DFT results

Fe2OF3 in Amm2, #38 | PBE (remark: doubtful) | N(E) within ~0.4 eV of EF: 0.623 states/eV per atom | degree of spin polarisation around EF: -72.60 % | largest atomic spin magnetic moment: 3.950 μ_B
NiAs in Cmc21 | PBE | N(E) within ~0.4 eV of EF: 0.585 states/eV per atom | energy per atom referenced to the P63/mmc structure: -2.50 meV/atom